Computed values

Task: estimate the r2SCAN+rVV10 on rescaled PBEsol geometries result for the (5 5 $\bar{1}$) surface plane of metallic rhodium in #225 (unreconstructed (110) vicinal) (remark: not checked against measurements; run without spin, though a magnetic state lies lower).
Answer: E$_{vac}$ − E$_F$ 4.71 eV